Calculated properties

Compound  Space group  System  Method  Remark  Result
orthorhombic NiPtCuAl₃  Pmm2, No. 25  -  LAK  -  D(E) averaged from about 0.2 eV below to about 0.2 eV above E_F 0.413 states/eV per atom
tetragonal NbRuCu  I4mm, No. 107  -  r2SCAN+SOC  -  D(E) averaged from about 0.2 eV below to about 0.2 eV above E_F 0.621 states/eV per atom
rhombohedral As₂Te₃  R-3c, No. 167  -  PBEsol  -  D(E) averaged from about 0.2 eV below to about 0.2 eV above E_F 0.173 states/eV per atom
cubic Laves phase CaIr₂  -  -  PBEsol  -  D(E) averaged from about 0.2 eV below to about 0.2 eV above E_F 0.958 states/eV per atom
tetragonal Sc₄Pd₃Zn  P4/mmm, No. 123  -  optB88-vdW  doubtful  D(E) averaged from about 0.2 eV below to about 0.2 eV above E_F 0.710 states/eV per atom
rhombohedral Hf₃Mo₂C₂N₃  R3m, No. 160  5 GPa  HSE06  -  D(E) averaged from about 0.2 eV below to about 0.2 eV above E_F 0.304 states/eV per atom
orthorhombic Ti₃Re₄Si  Pmmm, No. 47  -  PBEsol  -  D(E) averaged from about 0.2 eV below to about 0.2 eV above E_F 0.815 states/eV per atom
NiZn2Cu4  R3m  -  optPBE-vdW  -  D(E) averaged from about 0.2 eV below to about 0.2 eV above E_F 0.430 states/eV per atom
TiMo  C2/m  -  HSEsol  -  D(E) averaged from about 0.2 eV below to about 0.2 eV above E_F 0.804 states/eV per atom
tetragonal LaAu₄Al₃  P4/mmm, No. 123  constrained to the LaAu₄Ga₃ lattice  PBEsol  doubtful  D(E) averaged from about 0.2 eV below to about 0.2 eV above E_F 0.524 states/eV per atom
tetragonal Hf₆Ga₂B  P4/mmm, No. 123  -  MS2  -  D(E) averaged from about 0.2 eV below to about 0.2 eV above E_F 0.652 states/eV per atom
monoclinic ordered TiGe₀.₄Si₀.₆  P2/m, No. 10  4.5 GPa  revTPSS  doubtful  D(E) averaged from about 0.2 eV below to about 0.2 eV above E_F 0.516 states/eV per atom
tetragonal Ta₅VAg₂  P-4m2, No. 115  -  r2SCAN  -  D(E) averaged from about 0.2 eV below to about 0.2 eV above E_F 0.959 states/eV per atom; spin polarization near E_F 28.24 %; maximum spin magnetic moment on a single atom 1.537 μB
tetragonal NiCu₃Al  I4mm, No. 107  7.5 GPa  r2SCAN  -  D(E) averaged from about 0.2 eV below to about 0.2 eV above E_F 0.403 states/eV per atom
orthorhombic Ca₂LaPt₂PdGa₃  Amm2, No. 38  6 GPa  SG4  -  D(E) averaged from about 0.2 eV below to about 0.2 eV above E_F 0.542 states/eV per atom
hexagonal La₆CoSn₂  P-62m, No. 189  +0.75% (0001) biaxial strain  PBEsol  -  D(E) averaged from about 0.2 eV below to about 0.2 eV above E_F 1.264 states/eV per atom; ΔE vs. the undeformed cell 0.573 meV atom⁻¹; half-trace of the in-plane stress tensor (compression negative) 0.392 GPa
orthorhombic V₅PtC₂  Immm, No. 71  -  r2SCAN  -  D(E) averaged from about 0.2 eV below to about 0.2 eV above E_F 0.910 states/eV per atom
orthorhombic Fe₅Al₃  Cmmm, No. 65  -1.5% uniaxial strain parallel to [001]  LDA  -  D(E) averaged from about 0.2 eV below to about 0.2 eV above E_F 0.907 states/eV per atom; spin polarization near E_F -31.50 %; maximum spin magnetic moment on a single atom 1.926 μB; ΔE vs. the undeformed cell 2.594 meV atom⁻¹; applied uniaxial stress (σ > 0 for tension) -5.305 GPa
Fe4NiGa2  R-3m  +0.75% biaxial strain in the (0001) plane  MS-B86bl  -  D(E) averaged from about 0.2 eV below to about 0.2 eV above E_F 0.520 states/eV per atom; spin polarization near E_F -4.66 %; maximum spin magnetic moment on a single atom 2.367 μB
tetragonal Mo₃Cr₂  P4/mmm, No. 123  -  BEEF-vdW  -  D(E) averaged from about 0.2 eV below to about 0.2 eV above E_F 0.622 states/eV per atom
orthorhombic MoTeSe  Pmn2₁, No. 31  -  SCAN+rVV10  -  D(E) averaged from about 0.2 eV below to about 0.2 eV above E_F 0.271 states/eV per atom
cubic Fe₄Ga₃Si  Im-3m, No. 229  -  PBEsol  -  D(E) averaged from about 0.2 eV below to about 0.2 eV above E_F 0.958 states/eV per atom; spin polarization near E_F -57.46 %; maximum spin magnetic moment on a single atom 0.406 μB
orthorhombic La₂Cu₂AlGa₅  Amm2, No. 38  +1.2% uniaxial strain parallel to [001]  HSE06  -  D(E) averaged from about 0.2 eV below to about 0.2 eV above E_F 0.268 states/eV per atom; ΔE vs. the undeformed cell 0.645 meV atom⁻¹; applied uniaxial stress (σ > 0 for tension) 0.847 GPa
hexagonal MgHf₄InC₂  P-6m2, No. 187  -  PBEsol  -  D(E) averaged from about 0.2 eV below to about 0.2 eV above E_F 0.517 states/eV per atom